Computed values

Sc20Zr7N26 [R-3m] / r²SCAN / volumetric mass density: 5.06 g/cm3 / formation energy ΔE_cp relative to the most competing phases: 7 meV/atom / E_coh per atom: 6.74 eV per atom / density of states at the Fermi level: 0.17 per eV per atom
Cs5TlSc2(BO3)4 [No. 2] / r²SCAN / volumetric mass density: 4.35 g/cm3 / formation energy ΔE_cp relative to the most competing phases: 2 meV/atom / E_coh per atom: 5.58 eV per atom
NiRuAl2 [No. 123] / r²SCAN / volumetric mass density: 7.10 g/cm3 / formation energy ΔE_cp relative to the most competing phases: -23 meV/atom / E_coh per atom: 5.31 eV per atom / density of states at the Fermi level: 0.19 per eV per atom
NaCu5V2S8 [P-42m] / r²SCAN / volumetric mass density: 3.43 g/cm3 / formation energy ΔE_cp relative to the most competing phases: 15 meV/atom / E_coh per atom: 4.14 eV per atom
Ag2Cd2GaAsTe6 [No. 8] / r²SCAN / volumetric mass density: 5.78 g/cm3 / formation energy ΔE_cp relative to the most competing phases: 41 meV/atom / E_coh per atom: 2.54 eV per atom
MgHfTaN3 [P-6m2] / r²SCAN / volumetric mass density: 10.85 g/cm3 / formation energy ΔE_cp relative to the most competing phases: 95 meV/atom / E_coh per atom: 6.56 eV per atom / density of states at the Fermi level: 0.17 per eV per atom
GaGeSiP [No. 9] / r²SCAN+rVV10 / volumetric mass density: 4.08 g/cm3 / E_coh per atom: 4.06 eV per atom
ordered BeTe0.8S0.2 [No. 82] / r²SCAN+rVV10 / volumetric mass density: 4.74 g/cm3 / formation energy ΔE_cp relative to the most competing phases: 39 meV/atom / E_coh per atom: 3.83 eV per atom
RbXeF5 [No. 62] / r²SCAN+rVV10 / volumetric mass density: 4.43 g/cm3 / E_coh per atom: 2.25 eV per atom
BaB6 [No. 221] / r²SCAN / volumetric mass density: 4.32 g/cm3 / formation energy ΔE_cp relative to the most competing phases: -503 meV/atom / E_coh per atom: 6.10 eV per atom / density of states at the Fermi level: 0.01 per eV per atom; vs experiment: density 4.25 g/cm³ (X-ray density)
Ba5In2Se8 [No. 42] / r²SCAN / volumetric mass density: 4.91 g/cm3 / formation energy ΔE_cp relative to the most competing phases: 89 meV/atom / E_coh per atom: 4.13 eV per atom
CaB2O4 [No. 14] / r²SCAN / volumetric mass density: 3.33 g/cm3 / formation energy ΔE_cp relative to the most competing phases: 28 meV/atom / E_coh per atom: 6.60 eV per atom; vs experiment: CaB2O4 (calciborite, Pccn): density 2.88 g/cm³ (directly measured, natural mineral)
Hg2SiTe4 [No. 82] / r²SCAN+rVV10 / volumetric mass density: 6.95 g/cm3 / formation energy ΔE_cp relative to the most competing phases: -20 meV/atom / E_coh per atom: 2.48 eV per atom
MgHfAuB3 [No. 164] / r²SCAN / volumetric mass density: 10.07 g/cm3 / formation energy ΔE_cp relative to the most competing phases: 104 meV/atom / E_coh per atom: 5.65 eV per atom / density of states at the Fermi level: 0.11 per eV per atom
AlSiCN [No. 156] / r²SCAN / volumetric mass density: 3.24 g/cm3 / E_coh per atom: 6.10 eV per atom
AlB2-type BaGa2 / r²SCAN / volumetric mass density: 5.31 g/cm3 / formation energy ΔE_cp relative to the most competing phases: -52 meV/atom / E_coh per atom: 3.15 eV per atom / density of states at the Fermi level: 0.61 per eV per atom